- interstitial O near the monoclinic ZrO2(001)/amorphous SiO2 interface, 2.4 Å into the monoclinic ZrO2 from interface 1, bonded to 1 O at charge +2, bonded to 1 Si + 1 Zr at charge -2: r²SCAN (remark: one site in one model; the defect moves or rebonds away from this site; the same calculation in HSE06 missed its lab check) thermodynamic transition level ε(0/-2) referenced to the valence band maximum of monoclinic ZrO2 1.47 eV